How well do first-principles methods describe RbF (Fm-3m)?

C11
- calculated, LDA: 82.86 GPa
- calculated, MACE-MPA-0+D3(BJ) (machine-learned potential): 57.46 GPa
- calculated, SCAN: 69.54 GPa
- calculated, PBE+D4: 54.57 GPa
- expt.: 57 GPa (rock salt, single crystal)
- expt.: 55.2 GPa (NaCl type, single crystal, 298 K)
- expt.: 55.3 GPa (295 K)

C12
- calculated, PBE+D4: 12.37 GPa
- calculated, SCAN: 13.36 GPa
- calculated, LDA: 16.26 GPa
- calculated, MACE-MPA-0+D3(BJ) (machine-learned potential): 10.14 GPa
- expt.: 14.49 GPa (NaCl type, single crystal, 300 K, adiabatic)

Transverse speed of sound
- calculated, PBE+D4: 1.916 km/s
- calculated, LDA: 1.973 km/s
- calculated, SCAN: 1.932 km/s
- calculated, MACE-MPA-0+D3(BJ) (machine-learned potential): 1.869 km/s
- expt.: 1.828 km/s (rock salt, 295 K, Hill average of single-crystal constants, ultrasonic pulse)